Simulation summary

Task: estimate the r2SCAN result for CrFePd14 (space group P4/mmm, no. 123).
Answer: mean Cr Bader volume 10.4 Å^3, mean Fe Bader volume 10.6 Å^3 and mean Pd Bader volume 15.4 Å^3

Task: estimate the r2SCAN+U+rVV10 result for Cl10K4Mn3 (space group I4/mmm, no. 139).
Answer: hull distance 21 meV per atom and ρ 2.54 g cm⁻³

Task: estimate the r2SCAN+rVV10 result for Rb2PuHCl6 (space group P-1).
Answer: magnetic moment on the plutonium atom 4.70 μB

Task: estimate the r2SCAN+rVV10 result for ISSc (space group Pmmn, no. 59).
Answer: absolute value of eQV_zz/h at the sulfur nucleus 1.17 MHz, highest ν_NQR(S) 0.675 MHz, main component Vzz of the EFG tensor at I -15.1 ×10²¹ V/m², asymmetry parameter of the electric field gradient at I 0.10, absolute value of eQV_zz/h at the iodine nucleus 251 MHz and highest ν_NQR(I) 75.1 MHz

Q: What does r2SCAN give for Pd3Te4 (space group C2/m, no. 12)?
A: The average QTAIM charge of Pd is -0.12 e and the average QTAIM charge of Te is 0.09 e.

Q: What does r2SCAN+rVV10 give for C13H21NO2S2 (space group P2_1, no. 4)?
A: The volume per atom is 9 A^3/atom.

Q: What does r2SCAN give for Lu(CO3)(OH) (space group P2_12_12_1, no. 19)?
A: The hull distance is 0.0 meV per atom, the cohesive energy is 5.96 eV per atom and the ρ is 6.02 g cm⁻³.

Task: estimate the HSE06 result for SeTe5Y6 (space group C2/m, no. 12).
Answer: calculated fundamental gap including spin–orbit effects 0.00 eV

Q: What does r2SCAN give for CMn3Sn (space group Pm-3m, no. 221)?
A: The C 2p electron count per atom (filled states) is 3.7 and the occupied C 2p band center relative to the Fermi level is -4.38 eV.

Task: estimate the r2SCAN+rVV10 result for Cl3HgLi (space group Cmc2_1, no. 36).
Answer: hull distance 46 meV per atom, cohesive energy 2.57 eV per atom, ρ 4.42 g cm⁻³ and ΔHf (incl. SOC) -1.306 eV per atom

Task: estimate the r2SCAN+rVV10 result for CrSbSe3 (space group Pnma, no. 62).
Answer: band gap pressure coefficient -17.3 meV/GPa, calculated volume deformation potential of the band gap aV 0.69 eV, calculated direct-gap volume deformation potential aV 0.13 eV, relative change in magnetic moment per unit volumetric strain, (dM/M)/(dV/V) 0.26 and hydrostatic bulk modulus 39.8 GPa

Q: What does r2SCAN give for InPd5Te (space group P4/mmm, no. 123)?
A: The Te 5s electron count per atom (filled states) is 1.7, the occupied Te 5s band center relative to the Fermi level is -13.11 eV, the Te 5p electron count per atom (filled states) is 4.1 and the occupied Te 5p band center relative to the Fermi level is -5.05 eV.

Task: estimate the r2SCAN result for CaMg8 (space group I4/mmm, no. 139).
Answer: interband contribution to ε2 at 3 eV 3.2 and interband contribution to ε2 at 5 eV 0.91

Task: estimate the r2SCAN result for B2CdO6Yb2 (space group C2/m, no. 12).
Answer: B 2p electron count per atom (filled states) 1.1, occupied B 2p band center relative to the Fermi level -8.68 eV, O 2p electron count per atom (filled states) 5.0 and occupied O 2p band center relative to the Fermi level -7.02 eV

Q: What does r2SCAN+U give for CoF6Li2Na (space group P1, no. 1)?
A: The density of states effective mass for electrons is 36 mₑ, the effective density of states in the conduction band at room temperature is 5.5e+21 per cm³, the separation between the lowest conduction band and the next one of the same spin is 0.02 eV, the effective mass of a hole (m*h) is 24 mₑ, the DOS effective mass m*_DOS (holes) is 16 mₑ and the 300 K effective density of valence-band states NV is 1.7e+21 per cm³.

Q: What does r2SCAN give for SrPdAl4 (space group Pmma)?
A: The Pd 4d electron count per atom (filled states) is 9.3, the occupied Pd 4d band center relative to the Fermi level is -5.01 eV, the Al 3p electron count per atom (filled states) is 2.3 and the occupied Al 3p band center relative to the Fermi level is -3.55 eV.

Task: estimate the r2SCAN shifted to the HSE06 gap result for O3PbRb2 (space group Cmc2_1, no. 36).
Answer: refractive index extrapolated to infinite wavelength 1.88, high-frequency dielectric constant ε∞ 3.53, index of refraction at 589 nm 1.97, optical birefringence (λ → ∞) 0.061, double refraction for 589 nm light 0.085 and Abbe's number 10

Q: What does r2SCAN give for NPt2Zr4 (space group Fd-3m, no. 227)?
A: The density of states at the Fermi energy including spin-orbit interaction is 0.19 per eV per atom and the SOC-corrected cohesive energy is 6.66 eV per atom.

Task: estimate the r2SCAN+U result for Fe3O24P6W (space group R3, no. 146).
Answer: density of states at the Fermi level 0.18 per eV per atom

Q: What does r2SCAN give for Zr5Ge4 (space group Pnma)?
A: The average QTAIM charge of Zr is 1.31 e and the average QTAIM charge of Ge is -1.64 e.

Task: estimate the r2SCAN+rVV10 result for AuInSb2 (space group P2/m, no. 10).
Answer: interband contribution to ε2 at 3 eV 11 and interband contribution to ε2 at 5 eV 3.6

Q: What does HSE06 give for CdCl6CrNa (space group P-31c, no. 163)?
A: The largest magnitude of the magnetisation integrated over one Cr-centred atomic sphere is 2.77 μB.

Task: estimate the r2SCAN result for ScAg2Au (space group I-4m2).
Answer: resistivity × MFP, worst axis 19.3 ×10⁻¹⁶ Ω m²

Q: What does r2SCAN give for Ga4Ge3Sr2Zn (space group P-4m2, no. 115)?
A: The Ge 4s electron count per atom (filled states) is 1.4, the occupied Ge 4s band center relative to the Fermi level is -8.91 eV, the Ge 4p electron count per atom (filled states) is 3.0 and the occupied Ge 4p band center relative to the Fermi level is -3.68 eV.